Simulation summary

compound & theory & remark & thermochemical threshold energy at 0 K [eV] \\
\hline
the gas-phase dissociative ionization e⁻ + MnI(CO) → MnI⁺ + CO + 2 e⁻ & r2SCAN-D4//ωB97X-D3(BJ) & not checked against measurements & 8.58 \\
Sn(OH)⁻ + OH channel of dissociative attachment to Sn(OH)$_2$ in the gas phase & CCSD(T)//ωB97X-D3(BJ) & not checked against measurements & 3.28 \\
gas-phase electron-impact dissociative ionization e + WF$_2$(OH) → WF$_2$⁺ + OH + 2e & CCSD(T)//ωB97X-D3(BJ) & not checked against measurements; a ground state's spin is unsure & 12.84 \\
the gas-phase dissociative ionization e⁻ + BCl2(NMe2) → BCl(NMe2) + Cl⁺ + 2 e⁻ & CCSD(T)//ωB97X-D3(BJ) & not checked against measurements & 18.02 \\
gas-phase electron-impact dissociative ionization NbF$_4$Cl + e⁻ → Cl⁺ + NbF$_4$ + 2e⁻ & ωB97M-V//ωB97X-D3(BJ) & not checked against measurements & 16.51 \\
gas-phase DEA reaction ScFCl$_2$ + e⁻ → ScFCl⁻ + Cl & ωB97M-V//ωB97X-D3(BJ) & not checked against measurements & 3.94 \\
the gas-phase ion-pair formation e⁻ + AsH2(OiPr) → AsH2⁻ + OiPr⁺ (rearranged) + e⁻ & PBE0-D3(BJ)//ωB97X-D3(BJ) & not checked against measurements & 7.20 \\
gas-phase dissociative ionization e⁻ + Nb(NtBu)(NEt2)2 → Nb(NtBu)(NEt2) + NEt2⁺ (rearranged) + 2 e⁻ & B2GP-PLYP-D3(BJ)//ωB97X-D3(BJ) & not checked against measurements; a ground state's spin is unsure & 9.15 \\